First-principles data

Formula & Space group & Functional & Result \\
\hline
Rb2GeBr6 & Fm-3m & rev-vdW-DF2 & magnetization M 0.00 Bohr magnetons per atom \\
high-temperature monoclinic bismuth orthophosphate & - & r2SCAN meta-GGA & theoretical direct gap Eg^dir 4.80 eV \\
Li4Cr2ReO7 & P1 & r2SCAN+rVV10 & volumetric mass density 5.93 g/cm³; formation energy with respect to competing phases 61 meV atom⁻¹; cohesion energy 5.20 eV/atom \\
Zn2GaZr2N5 & R3m & r2SCAN+rVV10 & E_f -1.07 eV/atom \\
K3AgS2 & Ibam & r2SCAN+rVV10 & magnetization M 0.00 Bohr magnetons per atom \\
RaBaOSe & P4/nmm & HSE06 hybrid DFT & theoretical direct gap Eg^dir 3.17 eV \\
Cs2Pb2S3 & I213 & r2SCAN+rVV10 & atomic volume 40.8 Å3/atom \\
SrIBr (strontium bromoiodide) & P21/c & r2SCAN+rVV10 & magnetization M 0.00 Bohr magnetons per atom \\
Mn2V4O13 & C2/m & r2SCAN+U+rVV10 & E_f -2.18 eV/atom \\
Li3GaB2O6 & I-42d & r2SCAN meta-GGA & magnetization M 0.00 Bohr magnetons per atom \\
Li4MoAs3 & C2/m & r2SCAN meta-GGA & magnetization M 0.00 Bohr magnetons per atom \\
chalcopyrite zinc tin antimonide & - & DFT (PBE) & E_f -0.07 eV/atom \\